{"compound": "cubic SrSe (100) deposited on cubic RbCaF3 (100)", "method": "r2SCAN+rVV10", "work of separation [J/m²]": 0.774, "shortest distance across [Å]": 2.61, "interface dipole [eV]": 1.31}
{"compound": "orthorhombic PtF4 (100) deposited on InSe (0001) [P63/mmc], lattice match 2", "method": "r2SCAN+rVV10", "work of separation [J/m²]": 0.448, "shortest distance across [Å]": 2.68, "interface dipole [eV]": 3.98}